Computed values

- monolayer of NbOI2-type NbOFCl (Cl and F on alternate bridges, with the metals paired across Cl), in a form with the metals paired across the other halogen, from a polar start, on its own relaxed lattice: DFT (LDA) (remark: not checked against measurements; it has no polar well) energy relative to the polar form 554.40 meV per 8-atom cell